First-principles data

* Te-doped AlAs (F-43m, 6.8×10²⁰ cm⁻³, 3.12% of As sites substituted), regularly spaced neutral dopants, constrained to the pristine r2SCAN cell, no SO coupling: HSE06 on r2SCAN geometries (remark: not checked against measurements) shift on doping of the lowest level into which the conduction band edge splits -0.194 eV, spectral weight of the lowest level into which the conduction band edge splits 33 %, shift on doping of the second-lowest level into which the conduction band edge splits -0.010 eV, spectral weight of the second-lowest level into which the conduction band edge splits 67 %
* SiH4* scission to SiH3* + H* on Si-terminated PtSi (011) (axis convention b < a < c) precovered by 5.7 F nm⁻², slab area 1.58 × 10⁻¹⁴ cm² per cell: harmonic transition-state theory on r2SCAN+rVV10//rev-vdW-DF2 (remark: the same calculation in rev-vdW-DF2 missed its lab check on clean surfaces' barriers; the layer has a lower arrangement that the search missed; the surface itself rearranges; counts from the reactant's rearranged layer; any barrier to entering the layer is left out) log10 of the reaction probability per collision from the gas (300 °C, if the layer doesn't block it) -5.0
* amorphous Ga-Zn oxide (Ga:Zn = 1:5), O atom (bonded to 1 Ga and 3 Zn; 3.25 Å from the defect) at an O vacancy holding one H (charge +1; as H on metal; the missing O was bonded to 4 Zn; nearest metals Zn at 1.8 Å, Zn at 1.9 Å, Zn at 2.6 Å, Zn at 2.7 Å and Zn at 3.1 Å): r2SCAN (remark: such values missed their lab check; a learned potential made the glass; the sign means little, as η is near 1) quadrupole coupling C_Q of ¹⁷O 2.85 MHz, field-gradient asymmetry η 0.96
* amorphous indium-zinc oxide (2:1 In:Zn), Zn atom (bonded to 5 O; 2.36 Å from the defect) at interstitial H (charge -1; as a hydroxyl; nearest metals Zn at 2.1 Å, Zn at 2.4 Å, In at 2.7 Å, In at 2.8 Å and In at 2.9 Å): r2SCAN (remark: not checked against measurements; a learned potential made the glass; it may ionize in a larger cell; metals trap two of the electrons, and in HSE06 such forms are almost never as stable as charge +1; without the cell's charged background, about 0.2 eV higher per unit of positive charge; with the core hole its sign may differ) initial-state Zn 1s binding-energy shift (relative to its element's mean in the defect-free film) 0.06 eV, initial-state Zn 1s binding-energy shift (relative to the same atom without the defect) 0.12 eV